Calculated properties

formula	space group	system	functional	remark	result
MgNbPt$_2$	No. 123	(110)-oriented surface, 4.0 Å slab	HSE06	doubtful: it includes the strain energy of another functional's geometry	E$_{surf}$ 2.02 J m⁻²
Pb$_7$S$_2$Se$_5$	No. 12	I replacing S (I$_\text{S}$), 1 in every 6 substituted	HSE06	doubtful: it includes the strain energy of another functional's geometry	ΔE$_{sub}$ 0.62 eV
ordered Zr$_{0.5}$Ti$_{0.5}$N	No. 141	(001)-oriented surface, 8.8 Å slab	HSE06	-	theoretical band gap E$_g$ 0.00 eV
Al$_3$PAs$_2$	No. 44	(010)-oriented surface, 11.9 Å slab	r2SCAN	-	E$_{surf}$ 0.87 J m⁻²
Pd$_3$Se	No. 63	(100)-oriented surface, 3.8 Å slab	HSE06	-	theoretical band gap E$_g$ 0.00 eV
ordered Cs$_{0.2}$Rb$_{0.8}$Br	No. 139	(110)-oriented surface, 3.5 Å slab	vdW-DF-C09	doubtful: it includes the strain energy of another functional's geometry	E$_{surf}$ 0.21 J m⁻²
GaAl$_2$P$_2$Sb	No. 119	In replacing Ga (In$_\text{Ga}$), 1 in every 5 substituted	r2SCAN	-	a-axis length 4.047 angstrom; lattice parameter c 17.22 angstrom; average distance from the dopant site to its 4 nearest neighbors 2.567 angstrom; ΔV$_{atom}$/V$_{atom}$ 1.478 %
InGa$_2$Sn	No. 129	(100)-oriented surface, 4.9 Å slab	TM	doubtful	mean density of states in a window of roughly ±0.2 eV centred on E$_F$ 0.563 states/eV per atom